Calculated properties

NiFeMn₂ [Pmm2] by DFT-LDA (remark: without LO-TO splitting) => highest zone-center phonon 346 cm⁻¹
AuCoTe2 [P63/mmc] by PET-MAD-S 1.6 (machine-learned potential) (remark: without LO-TO splitting) => highest zone-center phonon 262 cm⁻¹
B2 AlRh [Pm-3m], under biaxial strain of -3% in the (110) plane by DFT (PBEsol) (remark: without LO-TO splitting) => highest zone-center phonon 354 cm⁻¹
Cd₄MgS₅ [I-4] by DFT (r2SCAN) (remark: without LO-TO splitting) => highest zone-center phonon 338 cm⁻¹
Pt₃IrMo₄ [Amm2] by PET-OMat-S (machine-learned potential) (remark: without LO-TO splitting) => highest zone-center phonon 240 cm⁻¹
VSi₂ [Fddd], under biaxial strain of -1% in the (100) plane by DFT (PBEsol) (remark: without LO-TO splitting) => highest zone-center phonon 494 cm⁻¹
Mg₂BaAs₂O₈ [R-3] by PET-OMat-S+D3(BJ) (machine-learned potential) (remark: without LO-TO splitting) => highest zone-center phonon 876 cm⁻¹
Pb₆SeTe₅ [C2/m] by DFT (PBEsol) (remark: without LO-TO splitting) => highest zone-center phonon 112 cm⁻¹
alpha-B [R-3m], +1.2% biaxial strain in the (0001) plane by DFT (PBEsol) (remark: without LO-TO splitting) => highest zone-center phonon 1166 cm⁻¹
CoRhTa [P6₃/mmc] by DFT (r2SCAN) (remark: without LO-TO splitting) => highest zone-center phonon 261 cm⁻¹
AlIn₂N₂Sb [P3m1] by DFT-LDA (remark: without LO-TO splitting) => highest zone-center phonon 588 cm⁻¹
YIn2ScO6 [P1], on the lattice of La2YScO6 by DFT (r2SCAN) (remark: without LO-TO splitting) => highest zone-center phonon 527 cm⁻¹
FeTi₄ [I4/m], under an applied pressure of 3 GPa by hybrid DFT (HSE06) (remark: without LO-TO splitting) => highest zone-center phonon 316 cm⁻¹
GeS₂ [I-42d], under an applied pressure of 4 GPa by DFT (PBEsol) (remark: without LO-TO splitting) => highest zone-center phonon 407 cm⁻¹
NiRhY₂ [P4/mmm] by DFT (PBEsol) (remark: without LO-TO splitting) => highest zone-center phonon 204 cm⁻¹
Rh3Sn [I4/mmm] by hybrid DFT (HSE06) (remark: without LO-TO splitting) => highest zone-center phonon 229 cm⁻¹
AlKF₂Cl₂ [P4/mmm] by DFT (PBEsol) (remark: without LO-TO splitting) => highest zone-center phonon 539 cm⁻¹
Sn2HfGeN4 [Cm], +3% uniaxial strain along [010], other dimensions held by DFT (PBEsol) (remark: without LO-TO splitting) => highest zone-center phonon 746 cm⁻¹
AlAgSe₂ [P3m1], uniaxial [1-100] strain of +1.5%, laterally clamped by CHGNet 0.3.0 (machine-learned potential) (remark: doubtful: this method may have relaxed the cell to another structure than the given one; without LO-TO splitting) => highest zone-center phonon 311 cm⁻¹
CaGaIn5 [P4/mmm] by DFT (PBEsol) (remark: without LO-TO splitting) => highest zone-center phonon 177 cm⁻¹
YHg [Pm-3m] by DFT (PBEsol) (remark: without LO-TO splitting) => highest zone-center phonon 101 cm⁻¹
KInO2 [P63/mmc], +1% biaxial strain in the (11-20) plane by DFT-LDA (remark: without LO-TO splitting) => highest zone-center phonon 513 cm⁻¹
RbK4CuO2Te [P4/mmm], on the lattice of RbK4CuO2Se by DFT (PBEsol) (remark: without LO-TO splitting) => highest zone-center phonon 646 cm⁻¹
CaSrF₄ [I4₁/amd] by hybrid DFT (HSE06) (remark: without LO-TO splitting) => highest zone-center phonon 372 cm⁻¹
PdAu2Cu9 [P-3m1] by DFT (PBEsol) (remark: without LO-TO splitting) => highest zone-center phonon 238 cm⁻¹
CaMgPt2Al [I-4m2] by optPBE-vdW (remark: without LO-TO splitting) => highest zone-center phonon 328 cm⁻¹
HfSn2O6 [P-31m], -1.2% uniaxial strain along [0001] by DFT (PBEsol) (remark: without LO-TO splitting) => highest zone-center phonon 708 cm⁻¹
SrMgAg [P4/nmm] by PET-OMAD-S (machine-learned potential) (remark: without LO-TO splitting) => highest zone-center phonon 227 cm⁻¹
SrBaAsI [R3m], under biaxial strain of -0.8% in the (11-20) plane by DFT (PBEsol) (remark: without LO-TO splitting) => highest zone-center phonon 148 cm⁻¹
TiCu₃NaS₄ [P-43m] by PET-OMat-S (machine-learned potential) (remark: without LO-TO splitting) => highest zone-center phonon 454 cm⁻¹
AuCuIn2S4 [I-4] by BEEF-vdW (remark: without LO-TO splitting) => highest zone-center phonon 296 cm⁻¹
CuCaGe [P4/nmm] by PET-OMat-S (machine-learned potential) (remark: without LO-TO splitting) => highest zone-center phonon 209 cm⁻¹